When tetragonal Y2Rh4ZnGa3 [P-4m2] is calculated with DFT (r2SCAN), the mean Bader charge (Y) is 1.83 e, the mean Bader charge (Rh) is -1.09 e, the mean Bader charge (Zn) is 0.16 e and the mean Bader charge (Ga) is 0.18 e.

When hexagonal Zr6In2Al [P-62m] is calculated with DFT (r2SCAN), the mean Bader charge (Zr) is 0.83 e, the mean Bader charge (In) is -1.62 e and the mean Bader charge (Al) is -1.74 e.